{"compound": "pyrochlore Lu₂O₇Ru₂", "method": "DFT-PBEsol", "DOS near E_F (about ±0.4 eV) [states/eV per atom]": 0.699, "spin polarisation in the vicinity of the Fermi level [%]": -12.68, "maximum site-projected spin moment [μB]": 0.245}
{"compound": "Bi₂RhTi₄", "space_group": "C2/c", "system": "Bi_{Rh}⁰ center, pure-element reservoirs, 28-atom supercell", "method": "DFT-r2SCAN", "defect formation energy [eV]": 2.82}
{"compound": "CaCu₃Mg₃(0001)", "space_group": "P6₃/m", "system": "6.3 Å thick layer", "method": "SevenNet-0 (machine-learned potential)", "surface energy γ [J/m2]": 0.69}
{"compound": "Mg2CdZn2S5", "space_group": "I-4m2", "method": "DFT-HSE06", "calculated direct band gap [eV]": 3.358}
{"compound": "K2PdO2", "space_group": "Cmc21", "system": "neutral Li interstitial, 30-atom cell, from the pure elements", "method": "r²SCAN+D3(BJ)", "defect formation energy [eV]": 1.04}
{"compound": "NbV₄Zr", "space_group": "F4̄3m", "system": "Sc_{Zr} center, sublattice concentration 1/4", "method": "LAK", "DOS near E_F (about ±0.4 eV) [states/eV per atom]": 1.740}
{"compound": "CaBe2Ge2-type Pd₂Sb₂Sr(100)", "system": "13.9 Å thick layer", "method": "DFT-PBEsol", "workfunction [eV]": 4.08}
{"compound": "F₆GaRu", "space_group": "R3̄", "system": "Fᵢ⁰ center, supercell size: 32 atoms", "method": "HLE16", "net spin magnetisation per cell [μB]": 5, "maximum site-projected spin moment [μB]": 1.533}